DFT results

With vdW-DF2, we obtain for Hf(NMe2)4 adsorbed on bare Ir(111) (coverage 0.98 per nm², intact) a shortest Hf-Ir bond length between adsorbate and surface of 2.99 angstrom.